Simulation summary

When ordered CoIn0.125Ga0.125Al0.75 (space group Fmmm, orthorhombic) is calculated with r2SCAN (remark: doubtful: it includes the strain energy of another functional's geometry), the formation enthalpy is -0.38 eV atom⁻¹.

We ran LAK on Pb2InAl2PtSr3 (space group Amm2, orthorhombic) (remark: doubtful: it includes the strain energy of another functional's geometry) and found that its formation enthalpy is -0.54 eV atom⁻¹.

When InCuAuNi (space group P4222, tetragonal) is calculated with PBEsol, the formation enthalpy is -0.09 eV atom⁻¹.

We ran OFR2 on TiK2FCl4 (space group P4/mmm, tetragonal) (remark: doubtful: it includes the strain energy of another functional's geometry) and found that its formation enthalpy is -2.25 eV atom⁻¹.